CuAu-ordered In0.5Al0.5As (P-4m2, no. 115), Al_As⁰ center, 32 atoms per supercell by vdW-DF2 (remark: doubtful) -> total magnetic moment per cell 0.136 μ_B, maximum spin magnetic moment on a single atom 0.039 μ_B
ordered Ga0.5Al0.5P0.75As0.25 (Amm2, no. 38), V_As⁰ center, 32 atoms per supercell by DFT (PBE) (remark: doubtful) -> total magnetic moment per cell 0.201 μ_B, maximum spin magnetic moment on a single atom 0.022 μ_B